DFT results

Within DFT (r2SCAN), rhombohedral Ge1 O14 Ti3 Y4 (R-3m) is found to have a 298 K rms displacement ⟨u_c²⟩^(1/2) of oxygen atoms of 0.072 Å and an O RMS displacement ⊥ c at 298 K of 0.074 Å.